Simulation summary

compound; case; method; remark; Hirshfeld charge on the Co atom [e]; Hirshfeld spin population on the Co atom
gaseous CoCp(NMe3)⁻; quartet, in loosely held pieces, anion of: (cyclopentadienyl)(trimethylamine)cobalt; ωB97X-D3(BJ); the ion is at best metastable; -0.35; 2.75